Task: estimate the PBEsol result for Pt5PbP (P4/mmm) (+1.2% biaxial strain in the (110) plane).
Answer: volume 16.4 Å³ per atom

Q: What does MACE-MPA-0 (machine-learned potential) give for Au2 Mn1 Sn1 (Fm-3m) (uniaxially strained by +1.5% along [111], zero transverse strain)?
A: The energy relative to the unstrained cell is 1.309 meV/atom and the uniaxial stress, positive in tension is 1.429 GPa.